First-principles data

r2SCAN+rVV10 with HSE06 band edges run on MgZnSe2 [P-4m2], interstitial Co, an ordered alloy (remark: a lower state may be missing; such peaks were too low in GaN) finished: vertical emission energy for radiative electron capture by the +2 state = 1.35 eV
r2SCAN with HSE06 band edges run on monoclinic InAl₇N₈ [Cm, No. 8], Ce_In, atomically ordered alloy (remark: such peaks were too low in GaN; not checked against measurements) finished: free-to-bound emission peak (radiative hole capture, initial q = 0) = 2.42 eV
r2SCAN with HSE06 band edges run on cubic MgZn₇Se₈ [F4̄3m, No. 216], Pb_Zn, alloy with ordered site occupancy, 4b crystallographic site with 4 adjacent selenium atoms, 2.47 Å away on average (remark: such peaks were too low in GaN) finished: vertical emission energy for radiative electron capture by the +1 state = 1.25 eV
r2SCAN with HSE06 band edges run on cubic Ga₇AlAs₈ [F4̄3m, No. 216], Hf_Ga, ordered-alloy host, Wyckoff position 24g, coordinated by 4 As atoms (mean bond length 2.46 Å) (remark: such peaks were too low in GaN; this method missed its lab check on levels) finished: free-to-bound emission peak (radiative hole capture, initial q = 0) = 1.22 eV